DFT results

C17H9Cl2NO3Pb(100) surface [P-1, no. 2], outermost layer H, subsurface Cl, from the bulk band edges
functional: r²SCAN+rVV10
valence band maximum below the vacuum level: 6.24 eV

Sb4(P2Se6)3 [P2_1/c, no. 14], missing Sb atom, Wyckoff site 4e at 0.39, 0.21, 0.64, growth conditions giving the lowest defect formation energy
functional: r²SCAN+rVV10 with HSE06 band edges
remark: further charges may be stable
formation energy with the Fermi level at midgap: 0.67 eV

Hf2AsTe2 [R-3m, no. 166]
functional: r²SCAN+rVV10
formation energy: -1.06 eV atom⁻¹

Ba2BiAlS5 [Pnma], (100) surface, ending in S over Bi
functional: r²SCAN+rVV10
calculated surface electronic gap: 2.48 eV

cubic BaMoO3(110) surface, outermost layer half a layer of O, subsurface BaMoO
functional: r2SCAN meta-GGA
site-projected magnetic moment of the outermost Mo atoms: 0.65 μB

beta-BaV2(P2O7)2
functional: r²SCAN+U
formation energy: -2.71 eV atom⁻¹

CaNiPt [Imma], (110) surface, ending in half a plane of NiPt over Ca
functional: r2SCAN meta-GGA
γ_surf: 1.40 J/m²

monoclinic hafnium dioxide [P2_1/c, no. 14], Mg substituting for Hf neighboring Ca substituting for Hf
functional: HSE06 hybrid DFT
remark: the host may rearrange around Ca_Hf–Mg_Hf(-2)
net spin moment at charge -2: 0 μB

β-PtO2 [Pnnm], (100) surface, ending in O over Pt, from the bulk band edges
functional: HSE06 hybrid DFT
valence band maximum below the vacuum level: 8.67 eV

Ba4Ga2O7 [P2_1/c, no. 14], missing Ba atom, Wyck. 4e, frac. coords [0.25, 0.55, 0.79]
functional: r²SCAN with HSE06 band edges
no-phonon line energy for electron trapping by the defect in charge state -1: 3.66 eV
relaxation energy for electron capture in charge state -1: 1.16 eV
⟨ħω⟩ (e⁻ capture, initial q = -1): 45 meV
Huang–Rhys factor S (lower bound, electron capture, q = -1): 25.7
classical energy barrier to non-radiative electron capture by the defect in charge state -1: 1.35 eV
emission peak energy for radiative electron capture in charge state -1: 2.50 eV

Ca2ZnN2 [I4/mmm, no. 139]
functional: r²SCAN with HSE06 band edges
p-type Fermi-level pinning energy relative to the valence band maximum: 0.42 eV
n-type pinning energy below the conduction band minimum: -0.99 eV

Sr2MgH6 [P-3m1, no. 164], Cu substituting for Mg
functional: HSE06 hybrid DFT
remark: further charges may be stable
(2+/3+) level relative to the valence band maximum: 0.60 eV
(2+/3+) level's depth below the conduction band minimum: 3.12 eV
(+/2+) level relative to the valence band maximum: 0.82 eV
(+/2+) level's depth below the conduction band minimum: 2.90 eV
(−/+) level relative to the valence band maximum: 1.98 eV
(−/+) level's depth below the conduction band minimum: 1.74 eV

In0.667Sc5.333WO12 [R-3, no. 148], randomly substituted solid solution
functional: HSE06 hybrid DFT
calculated band-gap energy (incl. SOC): 4.57 eV
calculated direct gap E_g^dir: 4.83 eV
calculated band gap bowing parameter: 0.20 eV

cation-ordered rock-salt trilithium niobate, Ti substituting for Nb
functional: HSE06 hybrid DFT
remark: further charges may be stable
(+/2+) level relative to the valence band maximum: 0.92 eV
(+/2+) level's depth below the conduction band minimum: 4.72 eV
(−/+) level relative to the valence band maximum: 1.35 eV
(−/+) level's depth below the conduction band minimum: 4.30 eV

CaPd3O4(110) surface [Pm-3n, no. 223], outermost layer half a layer of CaO2, subsurface Pd
functional: r2SCAN meta-GGA
tensile surface stress τ averaged over in-plane directions: 2.0 N/m

Sr5CaAl2O8F2 [Fmm2, no. 42], missing Al atom
functional: HSE06 hybrid DFT
remark: further charges may be stable
(3−/−) level relative to the valence band maximum: 2.15 eV
(3−/−) level's depth below the conduction band minimum: 3.84 eV

bixbyite In2O3 [Ia-3], C on O's site next to a vacancy of O
functional: HSE06 hybrid DFT
remark: the host may rearrange around C_O–v_O(+4)
net spin moment at charge +4: 0 μB

Ga2O3, neutral O vacancy (on the site with bonds of Ga 1.83, Ga 1.94, Ga 1.94 Å), β-phase, charge 0
functional: RPA+ on r²SCAN's orbitals
remark: this method missed its lab check
formation energy relative to ½ O2(g): 5.12 eV

GeO2, Ni migration by the interstitial mechanism, α-quartz, charge +1, unpaired electrons: 1
functional: HSE06 hybrid DFT
remark: this method missed its lab check
barrier height for migration in the [0 0 1] direction: 0.27 eV

monoclinic zirconium oxide, native Zr interstitial
functional: HSE06 hybrid DFT
remark: further charges may be stable
(0/+) level relative to the valence band maximum: 4.55 eV
(0/+) level's depth below the conduction band minimum: 0.71 eV

W3O7(PO4) [P2_12_12_1, no. 19]
functional: r²SCAN+U
formation energy: -2.27 eV atom⁻¹

zinc-blende aluminium arsenide, Si(i) migration, net charge 0
functional: RPA+ on HSE06's orbitals
remark: At the highest saddle the closed shell isn't the lowest electronic state; If the spin changes on the way, to 2 unpaired electrons, the barrier in r2SCAN could be as low as 0.52 eV
energy barrier for migration in three dimensions: 0.64 eV

Eu3Ag2(100) surface [P4/mbm, no. 127], outermost layer Ag, subsurface Eu
functional: r2SCAN meta-GGA
work function Φ: 2.84 eV

ZnInGaO4 [R3m], Co on Ga's site
functional: r²SCAN with HSE06 band edges
PL band width W(300 K) for electron capture by the +1 state: 0.63 eV